Computed values

formula	space group	functional	result
tetragonal W₄Pt₅Cu	P4/mmm	r2SCAN	interband contribution to ε_2 at 0.5 eV 87; interband contribution to ε_2 at 0.75 eV 51; interband contribution to ε_2 at 1 eV 46; interband contribution to ε_2 at 1.25 eV 40; interband contribution to ε_2 at 1.5 eV 36; interband contribution to ε_2 at 2 eV 27
hexagonal LaPd₆P₄	P6̄m2	r2SCAN	interband contribution to ε_2 at 0.5 eV 75; interband contribution to ε_2 at 0.75 eV 52; interband contribution to ε_2 at 1 eV 39; interband contribution to ε_2 at 1.25 eV 24; interband contribution to ε_2 at 1.5 eV 17; interband contribution to ε_2 at 2 eV 11
orthorhombic Y₃Ir₂Zn₉	Immm	r2SCAN	interband contribution to ε_2 at 3 eV 10; interband contribution to ε_2 at 5 eV 6.7
orthorhombic V₃Ru	Cmcm	r2SCAN	interband contribution to ε_2 at 0.5 eV 91; interband contribution to ε_2 at 0.75 eV 68; interband contribution to ε_2 at 1 eV 54; interband contribution to ε_2 at 1.25 eV 48; interband contribution to ε_2 at 1.5 eV 42; interband contribution to ε_2 at 2 eV 35